Computed values

- Ga2Al2Te3S3 [Cm]: r²SCAN+D3(BJ) (remark: doubtful) CBM effective mass 0.40 m0
- tetragonal Ag$_{2}$FePd$_{3}$ [P4/mmm]: GAM average DOS within approximately ±0.4 eV of the Fermi level 0.674 states/eV per atom, spin polarization P close to the Fermi level -51.96 %, largest local magnetic moment (spin contribution) 3.360 μB
- tetragonal Pd$_{2}$Pt$_{4}$Mg$_{2}$B [I4/mmm]: HSE06 (remark: doubtful: it includes the strain energy of another functional's geometry) ΔH$_{f}$ -0.80 eV atom⁻¹
- orthorhombic NiIrRu$_{2}$ [Pmm2]: HSE06 (remark: doubtful: it includes the strain energy of another functional's geometry) ΔH$_{f}$ 0.14 eV atom⁻¹
- tetragonal Sr$_{4}$GeTe$_{5}$ [I4/mmm]: optB88-vdW (remark: doubtful: it includes the strain energy of another functional's geometry) ΔH$_{f}$ -1.46 eV atom⁻¹
- orthorhombic BaGeF$_{4}$ [Amm2]: PET-MAD-S 1.6 (machine-learned potential) ΔH$_{f}$ -3.17 eV atom⁻¹
- tetragonal AgCoBa$_{2}$C [P4/mmm]: MACE-MPA-0 (machine-learned potential) largest normal-mode wavenumber at the simulation cell's Brillouin-zone center 768.2 cm⁻¹
- monoclinic ordered Ge$_{0.25}$Si$_{0.75}$ [P2/m], -1% (010) biaxial strain: r²SCAN+rVV10 mean atomic volume 20.3 Å³/atom
- Sr2ZnTe2F2 [P-4m2]: r2SCAN (remark: doubtful: two programs disagree under PBEsol) Δn (n$_{e}$ − n$_{o}$) -0.285
- TaTiPd4Zn2 [Cmmm]: r2SCAN mean Ta–neighbor distance (12 nearest neighbors) 2.758 angstrom
- trigonal Sc$_{2}$C [P$\bar{3}$m1], -0.5% (0001) biaxial strain: r2SCAN (remark: without LO-TO splitting) highest optical phonon frequency at Γ 483 cm⁻¹
- rhombohedral GaCuC$_{4}$P$_{3}$N [R3m]: r2SCAN static dielectric constant ε$_{0}$ 3.9
- rhombohedral AlPdMo$_{3}$Ti$_{3}$ [R3]: HSE06 mean atomic volume 15.4 Å³/atom
- trigonal Al$_{2}$MoTi$_{5}$C$_{4}$ [P$\bar{3}$m1]: MACE-MPA-0 (machine-learned potential) minimum optical phonon frequency ω$_{min}$ at the Γ point (imaginary modes negative) 58.88 cm⁻¹
- cubic InCu$_{4}$Pd [F$\bar{4}$3m]: LDA mean atomic volume 12.9 Å³/atom
- Ti3Rh2CoAl3 [P-62m]: r2SCAN crystal density 6.200 g/cc, average nearest-neighbour interatomic distance 2.550 angstrom, unit cell dimension a 7.102 angstrom, c-axis lattice parameter 3.000 angstrom, ⟨d$_{NN}$⟩ (Rh site, 11-fold coordination) 2.718 angstrom
- tetragonal ordered Mg$_{0.4}$Cd$_{0.2}$Zn$_{0.4}$O [I$\bar{4}$m2]: r²SCAN+D3(BJ) ⟨ε$_{∞}$⟩ 3.825, direction-averaged n(0) 1.956
- cubic CuPdTi$_{6}$ [Pm$\bar{3}$]: optPBE-vdW mean atomic volume 16.0 Å³/atom
- CaMoAsO6 [P312]: PBEsol+U total magnetic moment per atom 0.11 Bohr magnetons per atom
- Ti3Pt2Si [P4/mmm]: optB88-vdW (remark: without LO-TO splitting) highest optical phonon frequency at Γ 344 cm⁻¹
- trigonal Ba$_{3}$Se$_{2}$Te [P$\bar{3}$m1]: PBEsol B$_{0}$ 37 GPa
- In3Al2AsSb4 [R3m], +2% biaxial strain in the (10-10) plane, other dimensions held: PBEsol energy relative to the unstrained structure 8.438 meV atom⁻¹, average of the two in-plane principal stresses (tension taken as positive) 2.093 GPa
- tetragonal CdCs$_{2}$O$_{2}$ [I4/mmm]: mBEEF ΔH$_{f}$ -1.25 eV atom⁻¹
- cubic antiperovskite Sr$_{3}$SiO: r2SCAN minimum optical phonon frequency ω$_{min}$ at the Γ point (imaginary modes negative) 69.80 cm⁻¹
- tetragonal ordered ZnS$_{0.25}$Se$_{0.75}$ [I$\bar{4}$2m], +1% [001] uniaxial strain: PBEsol energy relative to the unstrained structure 0.348 meV atom⁻¹, σ (uniaxial, tension positive) 0.525 GPa
- Mn2SnS4 [Cmmm]: LDA ΔH$_{f}$ -0.57 eV atom⁻¹
- trigonal Au$_{3}$CsS$_{2}$ [P$\bar{3}$m1]: WC computed bandgap energy 2.23 eV
- cubic ZrSrF$_{6}$ [Fm$\bar{3}$m]: PBEsol VRH shear modulus G 18.95 GPa, Hill Young's modulus E$_{H}$ 50.56 GPa, ν (Hill average) 0.334
- MnCoPtNi [Pmmm], +1.5% biaxial strain in the (001) plane, other dimensions held: r²SCAN+rVV10 average DOS within approximately ±0.2 eV of the Fermi level 0.506 states/eV per atom, ⟨v$_{F}$⟩ 5.148 10⁵ m/s, spin polarization P close to the Fermi level -33.47 %, largest local magnetic moment (spin contribution) 3.907 μB
- orthorhombic ordered AlSe$_{0.5}$S$_{0.5}$ [Pmn2$_{1}$]: HSE06 computed bandgap energy 2.46 eV
- AgCuAl2Te4 [No. 121]: PET-OMat-S+D3(BJ) (machine-learned potential) (remark: without LO-TO splitting) highest optical phonon frequency at Γ 342 cm⁻¹
- cubic SrKSb [F$\bar{4}$3m]: HSE06 (remark: doubtful: it includes the strain energy of another functional's geometry) ΔH$_{f}$ -0.83 eV atom⁻¹